Formula	Symmetry	Case	Theory	Remark	MFP at the 10% point of the phonon thermal conductivity accumulation function [nm]	MFP at the 50% point of the phonon thermal conductivity accumulation function [nm]	MFP at the 90% point of the phonon thermal conductivity accumulation function [nm]
wurtzite indium nitride	-	RTA solution of the Boltzmann transport equation at 300 K	PBEsol (partly with r2SCAN force constants) + Boltzmann transport (3- and 4-phonon and isotope scattering)	the host's gap nearly or wholly closes in this functional	52	300	3400
zinc-blende boron phosphide	F-43m	RTA solution of the Boltzmann transport equation at 300 K	HSE06 (partly with r2SCAN force constants) + Boltzmann transport (3- and 4-phonon and isotope scattering)	-	87	600	6900
wurtzite beryllium oxide	-	RTA solution of the Boltzmann transport equation at 300 K	PBEsol (partly with r2SCAN force constants) + Boltzmann transport (3- and 4-phonon and isotope scattering)	-	54	91	1100
sphalerite-type cadmium telluride	-	RTA solution of the Boltzmann transport equation at 300 K	r2SCAN + Boltzmann transport (3- and 4-phonon and isotope scattering)	-	9.1	170	1400
4H-silicon carbide	-	4H, 300 K, RTA	r2SCAN + Boltzmann transport (3- and 4-phonon and isotope scattering)	-	74	820	8200
beta-gallium oxide	-	RTA solution of the Boltzmann transport equation at 300 K	r2SCAN + Boltzmann transport (3- and 4-phonon and isotope scattering)	-	5.8	75	950
monoclinic hafnium oxide	-	RTA solution of the Boltzmann transport equation at 300 K	HSE06 (partly with r2SCAN force constants) + Boltzmann transport (3- and 4-phonon and isotope scattering)	the host's anharmonic force constants fit less well than usual	3.1	40	400
zinc-blende ZnTe	-	RTA solution of the Boltzmann transport equation at 300 K	PBEsol (partly with r2SCAN force constants) + Boltzmann transport (3- and 4-phonon and isotope scattering)	-	26	570	3000